{"formula": "rhombohedral CdInPSe", "sg": "R3m, rhombohedral", "case": "uniaxial strain ε = -3% along [0001]", "xc": "r²SCAN", "atomic volume [Å³/atom]": 27}
{"formula": "triclinic TiTeSe2S2", "sg": "P-1, triclinic", "case": "(100) in-plane biaxial strain of +3.6%", "xc": "rVV10", "atomic volume [Å³/atom]": 26}
{"formula": "monoclinic Sn2Bi2Te2S3", "sg": "Cm, monoclinic", "xc": "r²SCAN", "atomic volume [Å³/atom]": 31}
{"formula": "tetragonal Ca2MgSnN", "sg": "P4/mmm, tetragonal", "xc": "TM", "atomic volume [Å³/atom]": 21}
{"formula": "monoclinic Ag2Ga2SSe3", "sg": "C2, monoclinic", "xc": "r²SCAN", "atomic volume [Å³/atom]": 24}
{"formula": "trigonal CsPbInCl6", "sg": "P312, trigonal", "xc": "r²SCAN", "atomic volume [Å³/atom]": 37}
{"formula": "monoclinic InSnI2Br", "sg": "Cm, monoclinic", "xc": "r2SCAN+SOC", "atomic volume [Å³/atom]": 41}
{"formula": "triclinic CsGaGeSeS3", "sg": "P1, triclinic", "xc": "GGA-PBEsol", "atomic volume [Å³/atom]": 29}